r2SCAN with HSE06 band edges run on BaSrZn2O2Se2 (P3m1), interstitial H, in the growth that favours it most finished: formation energy with Fermi level at valence band top (charge +1) = -0.80 eV, formation energy with Fermi level at valence band top (charge -1) = 4.12 eV
r2SCAN with HSE06 band edges run on ZB gallium arsenide, molybdenum at an interstitial site (Mo_i), in the growth that favours it most finished: formation energy with Fermi level at valence band top (charge +2) = 2.81 eV, formation energy with Fermi level at valence band top (charge +1) = 3.12 eV, formation energy with Fermi level at valence band top (charge 0) = 3.90 eV, formation energy with Fermi level at valence band top (charge -1) = 5.97 eV
r2SCAN+rVV10 with HSE06 band edges run on Mg2CdZnSe4 (I-42m), In on Cd's site, in the growth that favours it most (remark: further charges may be stable) finished: formation energy with Fermi level at valence band top (charge +1) = -1.49 eV, formation energy with Fermi level at valence band top (charge -1) = 3.82 eV
r2SCAN with HSE06 band edges run on chalcopyrite CdSiAs2 (I-42d), Cd on As's site, in the growth that favours it most finished: formation energy with Fermi level at valence band top (charge +2) = 1.29 eV, formation energy with Fermi level at valence band top (charge +1) = 1.05 eV, formation energy with Fermi level at valence band top (charge 0) = 1.96 eV, formation energy with Fermi level at valence band top (charge -1) = 3.04 eV, formation energy with Fermi level at valence band top (charge -2) = 4.84 eV
r2SCAN with HSE06 band edges run on ordered Ga0.2Al0.8P (#44), hydrogen at an interstitial site (H_i), in the growth that favours it most finished: formation energy with Fermi level at valence band top (charge +1) = 0.88 eV, formation energy with Fermi level at valence band top (charge 0) = 2.86 eV, formation energy with Fermi level at valence band top (charge -1) = 3.52 eV
r2SCAN+rVV10 with HSE06 band edges run on delta-gallium selenide, hydrogen at an interstitial site (H_i), in the growth that favours it most finished: formation energy with Fermi level at valence band top (charge +1) = 1.13 eV, formation energy with Fermi level at valence band top (charge 0) = 2.19 eV, formation energy with Fermi level at valence band top (charge -1) = 2.59 eV
r2SCAN+rVV10 with HSE06 band edges run on Ag2CdSnSeS3 (#8), cadmium monovacancy (V_Cd), in the growth that favours it most (remark: further charges may be stable) finished: formation energy with Fermi level at valence band top (charge 0) = 1.77 eV, formation energy with Fermi level at valence band top (charge -2) = 2.74 eV
r2SCAN with HSE06 band edges run on ZnGaAsS (R3m), N on S's site, in the growth that favours it most finished: formation energy with Fermi level at valence band top (charge 0) = 1.72 eV, formation energy with Fermi level at valence band top (charge -1) = 1.76 eV